Calculated properties

Within HSE06 on r2SCAN geometries, an O atom (bonded to 1 In, 1 Ga and 1 Zn; 2.62 Å from the defect) at an O vacancy holding one H (charge -1; as H on metal; the missing O was bonded to 2 In, 1 Ga and 1 Zn; nearest metals Ga at 2.0 Å, In at 2.2 Å, In at 2.2 Å, Zn at 2.3 Å and In at 3.4 Å) in amorphous 5:1:3 indium-gallium-zinc oxide (remark: such values missed their lab check; a learned potential made the glass; it may ionize in a larger cell; metals trap two of the electrons, and in HSE06 such forms are almost never as stable as charge +1) is found to have a quadrupole coupling C_Q of ¹⁷O of 5.20 MHz.
Within r2SCAN+rVV10, the ligand transfer F* + Al(CH3)3 → CH3* + AlF(CH3)2, which hands CH3 to a top Si atom (originally bonded to 3 O and 1 F) on α-cristobalite SiO2(101) with 4.9 F per nm² (1.63 nm² cell) (remark: this method missed its lab check on barriers; a higher saddle may lie on the way) is found to have an activation barrier (from the adsorbed state) of 0.59 eV, a transition-state energy (relative to the separated reactants) of 0.11 eV, a reverse barrier (from the adsorbed products) of 1.54 eV and an overall barrier (largest rise from any state to a later one, desorption included) of 0.69 eV.
an O vacancy near the interface of orthorhombic Hf0.5Zr0.5O2(100) on amorphous SiO2 (5.0 Å into the amorphous SiO2 from interface 1, total charge 0, reaction: Si-Si + H2 → Si-H + H-Si) was studied in r2SCAN + harmonic transition-state theory (remark: one path at one site in one model; may include a change elsewhere in the stack; only H's modes are counted; no tunnelling; not checked against measurements), where its kinetic isotope effect on the forward rate, hydrogen over deuterium (at 125 °C) equals 1.6, its kinetic isotope effect on the forward rate, hydrogen over deuterium (at 400 °C) equals 1.8, its kinetic isotope effect on the reverse rate, hydrogen over deuterium (at 125 °C) equals 2.6 and its kinetic isotope effect on the reverse rate, hydrogen over deuterium (at 400 °C) equals 1.9.
Within optB88-vdW//rev-vdW-DF2, Al(CH3CH(CH2)CH3)2(CH3) adsorbed on Al-terminated γ-TiAl(110) (remark: the same calculation in rev-vdW-DF2 missed its lab check on binding energies) is found to have a harmonic free energy of adsorption at 10 Pa (200 °C) of 0.33 eV, a harmonic free energy of adsorption at 10 Pa (300 °C) of 0.65 eV and a harmonic free energy of adsorption at 10 Pa (400 °C) of 0.96 eV.
1T-PtSe2 (monolayer, free-standing), defect: O adatom was studied in rev-vdW-DF2, where its most stable charge with Fermi level in mid gap equals 0.00 e.
Within HSE, orthorhombic Pd3S (Cmcm) (relaxed using the r2SCAN functional, b the shortest axis and a the longest) is found to have a ballistic conductance per area (across the (111) plane) of 0.245 ×10¹⁵ S/m².
Within PBE0-D3(BJ), the gas-phase reaction Ga(NEt2) → Ga(NHEt) + C2H4 (remark: not checked against measurements) is found to have a reaction enthalpy at 298 K of 93.6 kJ/mol and a reaction entropy at 298 K and 1 bar of 178 J/(mol K).
Within ωB97M-V//ωB97X-D3(BJ), the gas-phase reaction Si(OCH3)3(CH2CH2CH3) + SiF(OSiH3)3 → SiF(OCH3)2(CH2CH2CH3) + Si(OCH3)(OSiH3)3 (second reactant: a molecular model of a fluoride; surface modeled: silica) (remark: not checked against measurements; part of the path wasn't followed, so the barrier may be higher) is found to have an activation enthalpy at 298 K (from separated reactants, singlet path) of 50.4 kJ/mol.
Within detailed balance with unit sticking on RPBE//rev-vdW-DF2, RuF3(ads) on RuAl(100) with Al termination (remark: the same calculation in rev-vdW-DF2 missed its lab check on binding energies; some starts fell apart, so it may be short-lived) is found to have a log10 of the desorption rate constant in s⁻¹ (200 °C) of -39.6, a log10 of the desorption rate constant in s⁻¹ (300 °C) of -29.4 and a log10 of the desorption rate constant in s⁻¹ (400 °C) of -22.3.
Sn on Se's site in zinc-blende ZnSe (F-43m) was studied in r2SCAN with HSE06 band edges (remark: may be too deep; the host's gap may be too narrow), where its transition level above valence band (+2/+1) equals 0.40 eV, its transition level below conduction band (+2/+1) equals 2.02 eV, its transition level above valence band (+1/0) equals 0.93 eV and its transition level below conduction band (+1/0) equals 1.49 eV.
Within r2SCAN+rVV10, H2O adsorbed on bare Pt(111) (coverage 0.94 per nm², intact) is found to have a net Bader charge on the adsorbate of 0.10 e and a work function change on adsorption of -0.53 eV.
IrO(acac)(ad) → Ir(acac)(ad) + O(ad) on iridium (211) (acac: acetylacetonate) was studied in RPBE//rev-vdW-DF2 (remark: the barrier may be too low, as DFT didn't follow the whole path), where its activation barrier from the adsorbed reactant equals 0.57 eV.
a C vacancy near the interface of SiO2 on 4H-SiC(11-20) (on the 4H-SiC side, 3.8 Å from interface 2, site with 4 Si nearest neighbors) was studied in HSE (remark: one site in one model; a metastable level; includes a wider rearrangement of the stack; the carrier is trapped on other atoms nearby; this method missed its lab check; includes rebonding), where its vertical level above valence band of 4H-SiC (charge -1 to -2) equals 3.30 eV, its relaxation energy after the vertical transition (charge -1 to -2) equals 0.73 eV, its vertical level above valence band of 4H-SiC (charge -2 to -1) equals 2.01 eV, its relaxation energy after the vertical transition (charge -2 to -1) equals 0.56 eV and its mass-weighted displacement ΔQ between the charge states (-1/-2) equals 4.5 amu^½ Å.
Within DD-PBE0 on HSE06 geometries, Sb(Al) in corundum (Al2O3) (charge -3, spin 1/2, about C1 symmetry, nucleus: O with 4 Al at 1.86 to 2.06 Å, 2.92 Å from the atom with the most spin) (remark: this charge is never the stable one) is found to have an isotropic ¹⁷O hyperfine coupling a of -40.8 MHz, an axial ¹⁷O hyperfine coupling b (A∥ = a + 2b) of -6.05 MHz, a quadrupole coupling eQVzz/h of ¹⁷O of 3.45 MHz and a net spin on the atom (in its Voronoi cell) of 0.045 electrons.
Within HSE06 on r2SCAN geometries, a Zn atom (bonded to 5 O; 3.25 Å from the defect) at interstitial H (charge -1; as H on metal; nearest metals Ga at 1.6 Å, In at 2.1 Å, In at 2.7 Å, Zn at 3.3 Å and In at 3.4 Å) in InGaZnO4 in the amorphous phase (remark: such values missed their lab check; a learned potential made the glass; usually not the lowest form at this charge) is found to have a quadrupole coupling C_Q of ⁶⁷Zn of 13.3 MHz.
Within r2SCAN on HSE06 geometries, interstitial F next to interstitial H in monoclinic HfO2 (P21/c) (charge -1, spin 1/2, about C1 symmetry, nucleus: O with 4 Hf at 2.14 to 2.27 Å, 2.15 Å from the atom with the most spin) (remark: this charge is never the stable one) is found to have a quadrupole coupling eQVzz/h of ¹⁷O of 0.30 MHz and a net spin on the atom (in its Voronoi cell) of 0.076 electrons.
Within optB88-vdW//rev-vdW-DF2, the reaction TiF4* → TiF3* + F* on Si-terminated C54-TiSi2(111) (remark: this method puts whole depositions too far uphill) is found to have a reaction energy (each species adsorbed separately) of -0.18 eV.
SnO2:Si (P42/mnm, 4.17% of the Sn sublattice, [Si] = 1.1×10²¹ cm⁻³) (periodic neutral impurities, r2SCAN lattice of the undoped host, spin-orbit coupling neglected) was studied in TASK on r2SCAN geometries (remark: not checked against measurements), where its band velocity relative to the undoped band's (corrected for the array's band folding, conduction band, at the level that one electron per dopant would reach) equals 0.99, its spectral weight kept by the unfolded band (conduction band, at the level that one electron per dopant would reach) equals 98 %, its share of the band on Si (conduction band, at the level that one electron per dopant would reach) equals 0.8 % and its share of the band on the replaced atom before doping (conduction band, at the level that one electron per dopant would reach) equals 2.3 %.
Within scalar-relativistic r2SCAN, an isolated Na⁰–Zr⁰ atom pair (lowest state found, referenced to the free atoms) (remark: not checked against measurements) is found to have an interaction energy (0.5 Å apart) of 911.0 eV, an interaction energy (0.6 Å apart) of 512.2 eV and an interaction energy (0.7 Å apart) of 297.9 eV.
Interstitial W in 4H-SiC (P63mc) (in its lowest form at each charge) was studied in HSE (remark: not checked against measurements), where its transition level above valence band (+1/0) equals 1.90 eV, its pressure coefficient of the transition level's height above the valence band (+1/0) equals -2 meV/GPa and its pressure coefficient of the transition level's depth below the conduction band (+1/0) equals 5 meV/GPa.
Within PBE0-D3(BJ), the gas-phase reaction AlCl3(OH2) → AlCl3 + H2O is found to have a Al-O distance to the leaving ligand in the reactant of 1.946 Å, a total Wiberg-Mayer bond order to the leaving ligand of 0.34, a relaxed force constant of the bond that breaks of 120 N/m, a Bader charge on the leaving ligand in the reactant of 0.01 e and an electronic dissociation energy to unrelaxed fragments of 142 kJ/mol.
Within ωB97X-D3(BJ), gaseous Co(OMe)2 (name: dimethoxocobalt) is found to have a Co-O distance (center to ligand) of 1.733 Å and a O-Co-O angle of 180 degrees.
the electron-impact fragmentation of HNO3 gas into the positive ion NO2⁺ and the negative ion OH⁻ (parent molecule: nitric acid) was studied in PBE0-D3(BJ)//ωB97X-D3(BJ) (remark: not checked against measurements), where its thermochemical threshold energy at 0 K equals 10.19 eV.
The reaction Si-O + HF → Si-F + H-O of one molecule with one Si-O bond in Zn2SiO4 glass (attack on Si with 4 O ligands, at one bond of length 1.6 Å selected for a low TS, leaving O attached to 1 Si and 1 Zn at 109° relative to the bond) was studied in PBE0-D3(BJ) on r2SCAN+rVV10 geometries (remark: not checked against measurements; a learned potential made the glass; other bonds change too; the search is unsure in glasses with a metal; the molecule is no longer intact at the start), where its energy of the molecule beside the bond before it reacts (relative to the free gas and the empty glass) equals -1.13 eV.
Within HSE, interstitial Tc in diamond cubic Si (Fd-3m) (charge -1, spin 1, about Td symmetry) (remark: sensitive to the k-mesh) is found to have a net spin on all the Si atoms of 1.03 electrons and a net spin on all the Tc atoms of 0.97 electrons.
the gas-phase reaction HfFCl3 → HfCl3 + F was studied in ωB97M-V//PBE0-D3(BJ) (remark: not checked against measurements), where its bond dissociation enthalpy at 298 K equals 657.9 kJ/mol, its Gibbs energy of reaction at 298 K and 1 bar equals 618 kJ/mol, its Gibbs energy of reaction at 500 K and 1 bar equals 591 kJ/mol and its Gibbs energy of reaction at 700 K and 1 bar equals 564 kJ/mol.
a single Mg dopant replacing a host atom 2.2 Å under the W(110) surface was studied in rev-vdW-DF2 (remark: this method missed its lab check on pure metals), where its substitution energy (Mg taken from solid Mg, W returned to solid W) equals 1.27 eV and its segregation energy (from the like site 4.4 Å deep, negative if this site is favored) equals 0.09 eV.
Within TASK on r2SCAN geometries, In-doped 3C-SiC (F-43m) with 6.25% of the Si sites substituted (3.0×10²¹ cm⁻³) (periodic neutral impurities, r2SCAN lattice of the undoped host, spin-orbit coupling neglected) (remark: not checked against measurements) is found to have a shift on doping of the lowest level into which the valence band edge splits of -0.663 eV, a spectral weight of the lowest level into which the valence band edge splits of 24 %, a shift on doping of the second-lowest level into which the valence band edge splits of 0.263 eV and a spectral weight of the second-lowest level into which the valence band edge splits of 69 %.
An O atom (neighbours Ga at 1.84 Å (which has 4 O), In at 2.04 Å (6 O), In at 2.13 Å (6 O); 2.95 Å from the defect) at an O vacancy holding one H (charge +1; as H on metal; the missing O was bonded to 1 In and 2 Ga; nearest metals Ga at 1.8 Å, In at 2.2 Å, Ga at 2.9 Å, Ga at 3.4 Å and Ga at 3.6 Å) in amorphous 2:3:1 indium-gallium-zinc oxide was studied in LAK ΔSCF on r2SCAN geometries (remark: not checked against measurements; a learned potential made the glass; includes a lasting rearrangement of the glass; without the cell's charged background, about 0.2 eV higher per unit of positive charge), where its core-level O 1s binding-energy shift (relative to its element's mean in the defect-free film) equals -0.30 eV.
a free-standing (100) film of 3 cation layers cut from brookite (Pbca) TiO2 (indexed on a 9.2 × 5.4 × 5.1 Å cell, bare) was studied in r2SCAN+rVV10 (remark: not checked against measurements), where its polar displacement of the cations relative to the anions in the film's middle (in-plane magnitude) equals 0.068 Å and its polar displacement of the cations relative to the anions in the film's middle (out-of-plane magnitude) equals 0.000 Å.
Within transition-state theory on r2SCAN+rVV10, the etch step (*N)2(*NH)Si(NH2) + H2O(g) → (*N)2(*NH)Si(OH) + NH3(g) (H2O replacing NH2) on amorphous Si3N4 with 4.3 NH2 and 4.3 NH per nm² (at the Si that starts bonded to N at 1.71, N at 1.71, N at 1.81 and N at 1.85 Å, whose 1.71 Å bond breaks, 1.16 nm² cell) (remark: this method missed its lab check on barriers; its edge-sharing tetrahedra may be unusually reactive; one patch of a glass that a learned potential made; one site of one small amorphous model; other bonds change too; the surface is metastable, as it has a lower form) is found to have a log10 of the rate of crossing the barrier in s⁻¹ (from the gas at 1 Torr, per free site, 25 °C) of -13.3, a log10 of the rate of crossing the barrier in s⁻¹ (from the gas at 1 Torr, per free site, 250 °C) of -6.9, a log10 of the rate of crossing the barrier in s⁻¹ (from the gas at 1 Torr, per free site, 600 °C) of -3.3, a log10 of the rate constant of crossing the barrier in s⁻¹ (from the adsorbed state, 25 °C) of -10.2, a log10 of the rate constant of crossing the barrier in s⁻¹ (from the adsorbed state, 250 °C) of -0.8 and a log10 of the rate constant of crossing the barrier in s⁻¹ (from the adsorbed state, 600 °C) of 4.2.
Within ωB97X-D3(BJ), the pre-reactive complex for the oxidative addition reaction RhCl(PF3)2 + CH3OH → RhH(CH3O)Cl(PF3)2 in the gas phase (total electron spin 0) is found to have an entropy at 298 K and 1 bar relative to the separated reactants of -164.3 J/(mol K) and a total Hirshfeld charge on the first reactant's atoms of -0.17 e.